{"compound": "amorphous SiO2 with 4.1×10¹⁴ OH/cm²", "system": "reaction [C5H9O2]* + Ru(tmm)(CO)3 → [C5H9O2]Ru(tmm)(CO)2* + CO (Ru(tmm)(CO)3 = tricarbonyl(trimethylenemethane)ruthenium) at a full inhibitor layer of pivalic acid (bound by tBuCOOH + OH* → C5H9O2* + H2O; 2.8 per nm²), less one molecule per cell,, A = 1.45 nm², P = 10 Pa", "method": "transition-state theory on r2SCAN+rVV10", "remark": "not checked against measurements; an unconfirmed saddle; one patch of a glass that a learned potential made; the slab has a lower form; with estimated vibrations", "log10 of the site-normalised net rate (s⁻¹) at 150 °C, parallel reactions not considered": -14.5, "log10 of the site-normalised net rate (s⁻¹) at 250 °C, parallel reactions not considered": -11.9, "log10 of the site-normalised net rate (s⁻¹) at 350 °C, parallel reactions not considered": -10.1}
{"compound": "amorphous Si3N4 with 4.3 NH2 and 4.3 NH per nm², carrying the product of N-H* + Ru(C6H6)(chd) → N-Ru(C6H6)(chd·H)*", "system": "reaction Ru(C6H6)(chd·H)* + H2 → RuH(C6H6)* + chd·H2, A = 1.16 nm², P = 10 Pa", "method": "transition-state theory on optB88-vdW//r2SCAN+rVV10", "remark": "not checked against measurements; a lower path may exist; a spin crossing wasn't calculated; its edge-sharing tetrahedra may be unusually reactive; one patch of a glass that a learned potential made; other bonds change too; the precursor's own reaction is doubtful; the product can fall back, so it assumes a further step that takes 1 s; the slab has a lower form; with estimated vibrations", "log10 of the site-normalised net rate (s⁻¹) at 150 °C, parallel reactions not considered": -6.1, "log10 of the site-normalised net rate (s⁻¹) at 250 °C, parallel reactions not considered": -7.0, "log10 of the site-normalised net rate (s⁻¹) at 350 °C, parallel reactions not considered": -6.7, "log10 of the site-normalised net rate (s⁻¹) at 450 °C, parallel reactions not considered": -4.8}